monoclinic Al₃PAs₂ (Pm), neutral As vacancy (site 3 of 4), 48-atom supercell, referenced to the pure elements; r²SCAN; formation energy 4.5 eV
Hf4Bi3Sb5 (Fmm2); OFR2; volume 25 Å³/atom
cotunnite-type MnF₂ (Pnma), (001)-oriented surface, thickness t = 10.3 Å; N12 (remark: not the ground state); largest spin moment on one atom 4.550 μB
hexagonal Ni₃Zn₄ (P6₃/m), In replacing Zn (next to 9 Ni and 3 Zn), substituted fraction x = 1/16; GGA-PBEsol; density of states within about 0.4 eV of the Fermi level 0.522 states/eV per atom
orthorhombic CaMgN₁₂ (F222); HLE16 (remark: doubtful); hole mass (harmonic mean over directions) 4.295 m_e
trigonal Zn₈S₄Se₃Te (P3m1); DD-PBE0+SOC; calculated widest gap near the Fermi level 0.955 eV; calculated gap between filled and empty levels 0.955 eV
rhombohedral CaRhSb₂ (R3m), (112̄0)-oriented surface, thickness t = 6.4 Å; mBEEF (remark: doubtful: it includes the strain energy of another functional's geometry); surface energy 0.8 J/m2
hexagonal PuH₃ (P6₃/mmc); HSE (remark: not the ground state); density of states within about 0.4 eV of the Fermi level 0.009 states/eV per atom; largest spin moment on one atom 4.168 μB
V3Pd2 (I4/mmm), Ti substituting for V (13-fold site), 1 in 15; r²SCAN; density of states within about 0.4 eV of the Fermi level 0.867 states/eV per atom
tetragonal BaGaAl (P4/nmm); SCAN+rVV10 (remark: doubtful: it includes the strain energy of another functional's geometry); formation energy -0.5 eV/atom
Ti₂As, (001)-oriented film, about 14 Å thick, with zirconium in place of the outermost titanium; LDA; density of states within about 0.2 eV of the Fermi level 1.009 states/eV per atom
orthorhombic Sc₇As₂Te₂ (Imm2), neutral Te self-interstitial, 33-atom supercell, referenced to the pure elements; r²SCAN; formation energy -0.1 eV